{"formula": "Ba3SrCu4O8", "sg": "Cm", "xc": "MACE-MPA-0 (machine-learned potential)", "heat of formation [eV/atom]": -1.78}
{"formula": "Zn6CoLa", "sg": "P4/mmm", "xc": "PBEsol", "remark": "not the ground state", "heat of formation [eV/atom]": -0.10}
{"formula": "Ge5Si10C", "sg": "P3m1", "xc": "MACE-MPA-0 (machine-learned potential)", "heat of formation [eV/atom]": 0.15}
{"formula": "Li3NbO8", "sg": "I-42m", "xc": "MACE-MPA-0 (machine-learned potential)", "heat of formation [eV/atom]": -1.50}